Calculated properties

hydroxylated anatase TiO2(001), with 4.7 terminal OH per nm², surface O atom (bonded to Ti, and to Mg of the adsorbate; 0.3 Å below the adsorbate-free surface's top heavy atom) beside the adsorbed product of the step O-H* + MgCp2 → O-Mg(C5H5)* + CpH, coverage 0.78 per nm² | r²SCAN+rVV10 (remark: the real surface's full reconstruction is left out; the product may have lower forms) | O-Ti bond distance: 1.68 Å | r(O_surf–Mg_ads): 1.96 Å